Simulation summary

ordered SbGaS2.5Se0.5 (C2) by SevenNet-l3i5 (machine-learned potential) => shear modulus (Hill average) 8.24 GPa, Young's modulus (Hill average) 20.63 GPa, Poisson's ratio (Hill average) 0.252, longitudinal speed of sound in a polycrystal 2.542 km/s, transverse speed of sound in a polycrystal 1.464 km/s, elastic Debye temperature 161.6 K
Al4BP5 (I-4m2) by PET-MAD-S 1.6 (machine-learned potential) => shear modulus (Hill average) 58.27 GPa, Young's modulus (Hill average) 143.9 GPa, elastic constant C11 172.2 GPa, elastic constant C12 30.36 GPa, elastic constant C13 61.84 GPa, elastic constant C33 164.6 GPa
ordered Ba0.5Sr0.5Ge2As2 (P2/m) by vdW-DF3-opt1 => shear modulus (Hill average) 32.43 GPa, Young's modulus (Hill average) 80.33 GPa, Poisson's ratio (Hill average) 0.239
Sc2AlN3 (P2/m) by PET-OMAD-S (machine-learned potential) => shear modulus (Hill average) 162.0 GPa, Young's modulus (Hill average) 387.8 GPa, Poisson's ratio (Hill average) 0.197, longitudinal speed of sound in a polycrystal 10.02 km/s, transverse speed of sound in a polycrystal 6.159 km/s, elastic Debye temperature 930.1 K
Ta2Pd (P4/nmm) by EAM (force field) => shear modulus (Hill average) 54.23 GPa, Young's modulus (Hill average) 147.5 GPa, elastic constant C11 217.2 GPa, elastic constant C12 157.8 GPa, elastic constant C13 156.3 GPa, elastic constant C33 207.8 GPa
WMoCuPt (Pmmm) by PET-OMAD-S (machine-learned potential) => shear modulus (Hill average) 92.03 GPa, Young's modulus (Hill average) 246.5 GPa, Poisson's ratio (Hill average) 0.339, longitudinal speed of sound in a polycrystal 4.914 km/s, transverse speed of sound in a polycrystal 2.423 km/s, elastic Debye temperature 334.0 K
Ba2Au2Sn (Immm) by MACE-MPA-0 (machine-learned potential) => shear modulus (Hill average) 17.57 GPa, Young's modulus (Hill average) 45.70 GPa, Poisson's ratio (Hill average) 0.300, longitudinal speed of sound in a polycrystal 2.719 km/s, transverse speed of sound in a polycrystal 1.452 km/s, elastic Debye temperature 153.1 K
WRu3Si2 (P4/mmm) by PET-OMat-S (machine-learned potential) => shear modulus (Hill average) 124.7 GPa, Young's modulus (Hill average) 323.3 GPa, elastic constant C11 483.9 GPa, elastic constant C12 124.2 GPa, elastic constant C13 186.0 GPa, elastic constant C33 421.3 GPa
ordered Cd2Se0.5S0.5Po (I-4) by PET-MAD-S 1.6 (machine-learned potential) => shear modulus (Hill average) 13.12 GPa, Young's modulus (Hill average) 35.72 GPa, highest zone-centre vibration of the computed cell 244.1 cm⁻¹, energy of mixing from Cd2SPo and Cd2SePo in the I-42d structure 0.260 meV/atom, Poisson's ratio (Hill average) 0.361, longitudinal speed of sound in a polycrystal 3.092 km/s
SnZnTe2 (P3m1) by rVV10 => shear modulus (Hill average) 11.02 GPa, Young's modulus (Hill average) 28.80 GPa, elastic constant C11 54.92 GPa, elastic constant C12 23.59 GPa, elastic constant C13 12.75 GPa, elastic constant C33 29.96 GPa
Rh3Ge2 (P-3m1) by PET-MAD-S 1.6 (machine-learned potential) => shear modulus (Hill average) 74.27 GPa, Young's modulus (Hill average) 196.2 GPa, elastic constant C11 291.6 GPa, elastic constant C12 135.1 GPa, elastic constant C13 145.3 GPa, elastic constant C33 221.2 GPa
TiAgIn (P63/mmc) by PET-OMat-S (machine-learned potential) => shear modulus (Hill average) 40.85 GPa, Young's modulus (Hill average) 106.1 GPa, elastic constant C11 168.2 GPa, elastic constant C12 79.28 GPa, elastic constant C13 40.70 GPa, elastic constant C33 142.8 GPa